a-InZnO (In:Zn = 5:1), O atom (bonded to 3 In; to 4 In without the defect; 2.60 Å from the defect) at an O vacancy (charge +2; the missing O was bonded to 4 In; nearest metals In at 2.4 Å, In at 2.4 Å, In at 2.6 Å, In at 2.7 Å and In at 3.6 Å) / DFT (r2SCAN) (remark: not checked against measurements; a learned potential made the glass; without the cell's charged background, about 0.2 eV higher per unit of positive charge; with the core hole its sign may differ) / O 1s BE shift (initial state only) vs. mean O BE of the defect-free film: 0.10 eV / initial-state O 1s core-level shift (CLS) from the same atom's binding energy in the pristine structure: 0.19 eV
InGaZnO4 (amorphous), O atom (bonded to 1 In, 1 Ga and 1 Zn; 3.04 Å from the defect) at interstitial H (charge -1; as H on metal; nearest metals Ga at 1.7 Å, Zn at 1.7 Å, Zn at 2.7 Å, Ga at 3.3 Å and Ga at 3.3 Å) / DFT (r2SCAN) (remark: not checked against measurements; a learned potential made the glass; usually not the lowest form at this charge; includes a lasting rearrangement of the glass; without the cell's charged background, about 0.2 eV higher per unit of positive charge; with the core hole its sign may differ) / O 1s BE shift (initial state only) vs. mean O BE of the defect-free film: -0.57 eV / initial-state O 1s core-level shift (CLS) from the same atom's binding energy in the pristine structure: -0.08 eV
amorphous Ga-Zn oxide (Ga:Zn = 2:1), O atom (bonded to 2 Ga and 1 Zn at 1.84 to 2.05 Å), defect-free, quenched sample 5 / LAK on r2SCAN geometries (remark: such values missed their lab check; a learned potential made the glass) / nuclear quadrupole coupling constant C_Q of ¹⁷O: -4.93 MHz
gaseous MoCpCl3 / ωB97M-V//ωB97X-D3(BJ) / ground-state spin multiplicity: 3
aluminum on hafnium's site in a stack of monoclinic HfO2(001) sandwiched between TiN(111) electrodes, interface #2, 7.5 Å from the electrode's outermost atomic layer, in the monoclinic phase of HfO2, CN = 7 (O), 6.3×10¹³/cm² / DFT (r2SCAN) (remark: one site in one model; not checked against measurements) / formation energy at the Fermi level of the electrode, with fcc Al and hcp Hf as reservoirs: 1.76 eV
initially bare Al(110), then modified (added O: 1.1 per nm²), recoil ejection of Al from the surface, kick along the outward normal to the Al atom, which has 6 Al-Al and 1 Al-O bonds to the surface and lies 0.43 Å below the highest atom, 0.90 nm² cell at 0 K, one trajectory after a recoil of 5.551 eV / r2SCAN molecular dynamics / sphere-integrated magnetic moment on the Al after 73.67 fs: 0.00 μ_B / sphere-integrated magnetic moment on the Al after 91.44 fs: 0.10 μ_B / sphere-integrated magnetic moment on the Al after 112.44 fs: 0.11 μ_B
reaction chd* → cyclo[CH2CHCHCHCHCH]* + H* on Ru(0001) precovered with 1.9 (Cp) per nm², 1.59 nm² cell, chd: 1,3-cyclohexadiene / harmonic transition-state theory on rev-vdW-DF2 (remark: this method missed its lab check on clean surfaces' barriers; may be too fast, as any rise to the separated fragments isn't counted) / log10 of the forward rate constant in s⁻¹ at 200 °C: 13.0 / log10 of the forward rate constant in s⁻¹ at 300 °C: 13.0 / log10 of the forward rate constant in s⁻¹ at 400 °C: 13.0
H-transfer step from adsorbed CH3N(C)CH2CNCH to the Co(0001) surface, CH3N(C)CH2CNCH* → CH3N(C)CH2CNC* + H* / harmonic transition-state theory on rev-vdW-DF2 (remark: this method missed its lab check on barriers) / log10 of the forward rate constant in s⁻¹ at 200 °C: 11.3 / log10 of the forward rate constant in s⁻¹ at 300 °C: 11.7 / log10 of the forward rate constant in s⁻¹ at 400 °C: 12.0 / log10 of the reverse reaction rate per site in s⁻¹ at unit coverages and 300 °C: 8.8
Si(100)-(2×1) surface made up of H–Si–Si–NH2 dimers with all NH2 groups on one side of the row, band of the bend of NH bonded to Hf and Si (mixed with the N-C stretch of CH3 bonded to N; 2 modes per cell) at the reacting site after the step N-H* + Hf(NEtMe)4 → N-Hf(NEtMe)3* + HNEtMe, supercell cross-section 1.2 nm² / r2SCAN+rVV10 (remark: not checked against measurements; the product may have lower forms) / infrared band strength per cell for out-of-plane polarisation: 55 km/mol
aqueous-phase scission of the silicon–oxygen bond in SiF3-OSiH3 (a molecular model for SiO2) by NH3, 3 extra explicit H2O, [etchant] = 1 M, associative alternative to the lowest pathway found / ωB97M-V/SMD//B3LYP-D4 (remark: this method missed its lab check; rough, as a constrained structure stands in for a saddle) / Gibbs free energy of activation ΔG‡ at 25 °C for the greatest climb from the reactants or any previously reached minimum: 37.3 kJ/mol
amorphous InGaZnO4 capped with amorphous SiO2, O vacancy with 2 N in place of 2 O beside it (charge +5; spin moment 1 μB; 1.4 Å into the amorphous InGaZnO4 from the interface; nearest its centre are O at 1.6 Å, O at 2.1 Å and N at 2.1 Å) in a stack / PBEsol on HSE06 geometries (remark: atoms' shifts narrowly missed their lab check; one small model of the interface; includes a wider rearrangement of the stack; an unsure alignment; atoms move off their sites; the defect has rebonded away from its first site) / defect-induced initial-state O 1s CLS of a single atom at 1.6 Å from the centre of the defect: 3.14 eV / defect-induced initial-state O 1s CLS of a single atom at 2.1 Å from the centre of the defect: 2.90 eV / defect-induced initial-state Zn 2p CLS of a single atom at 2.5 Å from the centre of the defect: 0.34 eV / defect-induced initial-state Ga 2p CLS of a single atom at 2.8 Å from the centre of the defect: 1.42 eV / defect-induced initial-state Zn 2p CLS of a single atom at 2.8 Å from the centre of the defect: 0.42 eV / defect-induced initial-state In 3d CLS of a single atom at 2.9 Å from the centre of the defect: 1.43 eV
Ga(C2H5)2Cl + HCl → Ga(C2H5)Cl2 + C2H6 (gas-phase protonolysis) / ωB97X-D3(BJ) / r(Ga–C) of the reacting bond in the first reactant: 1.96 Å / Mayer's bond order for the reacting gallium-carbon bond in the first-listed reactant: 1.03 / Hirshfeld atomic charge on gallium in reactant 1: 0.51 e / second reactant's reacting H–Cl bond length: 1.28 Å / Mayer bond order of the reacting H-Cl bond in the second reactant: 0.99